{"compound": "SrGeTeO6", "space_group": "P312, No. 149", "method": "DFT (r2SCAN)", "net spin moment [μ_B/atom]": 0.00}
{"compound": "K2NiF4-type distrontium ruthenate", "system": "u: 3.8, double counting: following, bands: pbesol, kelvin: 600", "method": "PBEsol+DMFT at 600 K with U = 3.8 eV", "magnetic-ion contribution to the states at the poorer edge of the DMFT gap (0 if there is no gap or a wide band sets it) [%]": 0.00}
{"compound": "Li5Hf3Se8", "space_group": "R-3m, No. 166", "system": "(02-21) surface plane", "method": "r2SCAN+rVV10", "surface energy [J m⁻²]": 0.73}
{"compound": "Ba4SnS5", "space_group": "R-3m, No. 166", "method": "G0W0@r2SCAN (with r2SCAN's spin-orbit coupling added)", "computed lowest direct energy gap at the G0W0 level including spin–orbit interaction [eV]": 2.79, "computed energy difference between the lowest direct and fundamental quasiparticle gaps (G₀W₀ including spin–orbit coupling) [eV]": 0.43}